DFT results

| Compound | Space group | Case | Theory | Result |
|---|---|---|---|---|
| trigonal SnGeSi₄ | P3m1, no. 156 | -0.75% strain applied along the [11̄00] axis | DFT (PBE) | lowest ω_opt(Γ) (< 0 if imaginary) 59.72 cm^-1 |
| monoclinic GeSiO₄ | C2, no. 5 | under 4 GPa pressure | HSE06@PBE | calculated lowest direct band-gap energy E_dir 6.125 eV |
| monoclinic ZnHg₂Te₃ | C2, no. 5 | -1% equibiaxial strain in (100) | DFT (r2SCAN) | volume per atom 31 A^3/atom |
| Ag4V3CoO8 | C2/m | - | DFT (r2SCAN) | largest atomic spin magnetic moment 2.630 Bohr magnetons |